Computed values

Crystal, Symmetry, Case, Theory, Remark, Defect formation enthalpy ΔHf [eV]
Cd₆S₅Se, "R3, no. 146", "neutral missing S atom (v_S) (site 3 of 3), 24-atom cell, from the pure elements", r2SCAN+D3(BJ)-ATM, -, 3.27
ScCu₉Al₂, "C2/m, no. 12", "neutral Al-on-Cu antisite (Al_Cu) (7-fold site), 36-atom cell, from the pure elements", PBEsol, -, -0.63
Tl₆SBr₄, "P4/mnc, no. 128", "neutral missing Br atom (v_Br), 44-atom cell, from the pure elements", HSE06, doubtful: it includes the strain energy of another functional's geometry, 3.07
V₁₂Ga₃Sn, "Pmmm, no. 47", "neutral missing vanadium atom (Va_V) (site 4 of 5), 32-atom cell, from the pure elements", r2SCAN+SOC, -, 1.93
HfZrCSb, "P6₃mc, no. 186", "neutral missing Hf atom (v_Hf), 32-atom cell, from the pure elements", PBEsol, -, 4.28
ZnBi₂F₁₂, -, "neutral missing Bi atom (v_Bi) in a sheet, 30-atom cell, from the pure elements", PBEsol, -, 12.25
Fe3Co2Pd4Ni3, Pmm2, "neutral Pd vacancy (site 2 of 4), 48-atom cell, from the pure elements", MACE-MPA-0 (machine-learned potential), -, 1.99
MnRuNiGa, F-43m, "neutral Mn-on-Ga antisite, 32-atom cell, from the pure elements", PBEsol, -, 1.36